formula; symmetry; functional; result
Ca2 La2 N3; C2/m; DFT (r2SCAN); "mean net atomic charge of Ca from Bader analysis 1.37 e; mean net atomic charge of La from Bader analysis 1.48 e; mean net atomic charge of N from Bader analysis -1.90 e"
KDP (KH2PO4); P2/c; DFT (r2SCAN); "electron density-of-states effective mass 0.53 m_0; effective conduction band density of states (300 K) 9.7e+18 cm⁻³; gap to the next-higher conduction band 2.26 eV; hole effective mass 40 m_0; density-of-states mass m_d* for holes 29 m_0; valence-band effective DOS at 300 K 3.9e+21 cm⁻³"
Ga2CrSbO8; Cmmm; r2SCAN+U; "Cr NQCC (absolute value) 12.6 MHz; highest pure quadrupole resonance frequency of chromium 6.28 MHz; EFG V_zz (Sb) 10.3 ×10²¹ V/m²; η_Q(Sb) 0.94; Sb NQCC (absolute value) 135 MHz; highest pure quadrupole resonance frequency of antimony 36.1 MHz"
Ca2 Sn3 Sr1 Te6; C2/m; r2SCAN+rVV10 shifted to the HSE06 gap; "long-wavelength refractive index 3.29; high-frequency dielectric constant ε_∞ 10.8; optical constant n at 589 nm 4.20; long-wavelength refractive-index anisotropy 0.108; double refraction for 589 nm light 0.461; direct absorption edge (α = 1 μm⁻¹) 1.83 eV"
Al1 Ga1 Sr1 Zn2; Imm2; DFT (r2SCAN); "Al 3p PDOS per atom integrated over occupied states 2.8; occupied Al 3p band centre relative to E_F -2.90 eV"
NaLa2PaSe6; R3; hybrid DFT (HSE06); calculated energy band gap 2.86 eV
Cu5 Ge1 Pt4; P-1; DFT (r2SCAN); "EFG V_zz (Ge) 9.97 ×10²¹ V/m²; η_Q(Ge) 0.26; Ge NQCC (absolute value) 47.2 MHz; highest pure quadrupole resonance frequency of germanium 7.83 MHz"
Al2 Ca1 Pd3; P6/mmm; DFT (r2SCAN); "interband ε_2 at 0.5 eV 45; interband ε_2 at 0.75 eV 39; interband ε_2 at 1 eV 47; interband ε_2 at 1.25 eV 30; interband ε_2 at 1.5 eV 20; interband ε_2 at 2 eV 11"
AlH2P3O10·2H2O; P2/c; r2SCAN+rVV10 shifted to the HSE06 gap; "n (λ = 589 nm, E at 7° to c) 1.52; RI at 589 nm (almost normal to the bc plane) 1.54; index of refraction along b at a wavelength of 589 nm 1.56"
Ac1 O2 Se1 Y1; P4mm; DFT (r2SCAN); "EFG V_zz (Y) 8.80 ×10²¹ V/m²; η_Q(Y) 0.00; EFG V_zz (Ac) 18.4 ×10²¹ V/m²; η_Q(Ac) 0.00; EFG V_zz (O) 0.59 ×10²¹ V/m²; η_Q(O) 0.83"
NbPdAs2; Pnma; DFT (r2SCAN); Fermi-level density of states 0.28 per eV per atom
Cu1 Ir3 Y4; P4/mmm; DFT (r2SCAN); "hyperbolic bandwidth 0.00 eV; mean imaginary part of the interband dielectric function from 800 to 2500 nm 38"
K2CrBr4; P4/mmm; r2SCAN+U+rVV10; ⟨μ_spin(Cr)⟩ including induced moments 4 Bohr magnetons
HfCuGaGe; P4/nmm; DFT (r2SCAN); "G-modulus 72.6 GPa; Young's modulus of elasticity 182 GPa; Poisson ratio (ν) 0.26; calculated density 9.89 g/cm^3; bulk modulus B 123 GPa; elastic anisotropy index Aᵁ 0.31"
Al1 Hf2 Mo1; P4/mmm; DFT (r2SCAN); ΔH_f -0.29 eV per atom
ZnMo2O7; P21; DFT (r2SCAN); incompressibility 15 GPa
C8H8Ag2CoN6O11; P-1; r2SCAN+rVV10; "mean net atomic charge of Ag from Bader analysis 0.67 e; mean net atomic charge of Co from Bader analysis 1.44 e; mean net atomic charge of C from Bader analysis 1.11 e; mean net atomic charge of O from Bader analysis -1.25 e; mean net atomic charge of N from Bader analysis -0.53 e; mean net atomic charge of H from Bader analysis 0.65 e"
Mn1 Sc1 Si1; P4/nmm; DFT (r2SCAN); "EFG V_zz (Sc) -0.65 ×10²¹ V/m²; η_Q(Sc) 0.00; Sc NQCC (absolute value) 3.44 MHz; highest pure quadrupole resonance frequency of scandium 0.738 MHz; EFG V_zz (Mn) 1.05 ×10²¹ V/m²; η_Q(Mn) 0.00"
Sc5Sn2Bi2; Cmce; DFT (r2SCAN); "absolute value of the spin moment μ_S at the Sc site (SOC included) 0.15 Bohr magnetons; total spin magnetization with SOC 1.15 μB per formula unit"
Cu3 Mn1 O12 Se4; P-1; hybrid DFT (HSE06); calculated energy band gap 1.89 eV
Co6 Fe1 Mo1; P4/mmm; DFT (r2SCAN); "resistivity × MFP, worst axis 10.6 ×10⁻¹⁶ Ω m²; current spin polarization -48 %"
Ca3GaSi3; Imm2; DFT (r2SCAN); "average atomic basin volume of calcium from Bader analysis 14.9 Å^3; average atomic basin volume of gallium from Bader analysis 23.7 Å^3; average atomic basin volume of silicon from Bader analysis 30.5 Å^3"
La2MgIrO6; P21/c; DFT (r2SCAN); electron effective mass 3.80 m_0
Cr5 O8 Rb1; C2/m; r2SCAN+U; "electron effective mass m_e* along the b direction 4.3 m_0; conduction-band effective mass at 7° from the c axis 9.2 m_0; m_e* (7° from a*) 20 m_0"